With collision-limit rate theory on ωB97M-V//ωB97X-D3(BJ), we obtain for the ligand redistribution ScCl$_{3}$(g) + GeH$_{4}$(g) → ScHCl$_{2}$(g) + GeH$_{3}$Cl(g) (remark: not checked against measurements; no saddle was found, and the real rate may be far lower) a common logarithm of an upper bound on the high-pressure-limit reaction probability per collision at 100 °C of -19.5, a common logarithm of an upper bound on the high-pressure-limit reaction probability per collision at 200 °C of -15.0, a common logarithm of an upper bound on the high-pressure-limit reaction probability per collision at 300 °C of -12.1 and a common logarithm of an upper bound on the high-pressure-limit reaction probability per collision at 400 °C of -10.0.